At the PBEsol level, Bi4SnSiO10 (space group No. 8) (remark: doubtful: the cell and its end members may not have kept one structure) shows a mixing energy relative to Bi2SnO5 and Bi2SiO5 in the Cmc21 structure of 6.522 meV atom⁻¹.